Computed values

r2SCAN+rVV10 run on gaseous AlF(CH3)2 finished: ΔE for 2 monomers → dimer, per dimer = -2.06 eV
HSE06-D3(BJ)//r2SCAN+rVV10 run on gaseous InFI2 (remark: only r2SCAN+rVV10 has a lab check's verdict) finished: ΔE for 2 monomers → dimer, per dimer = -1.91 eV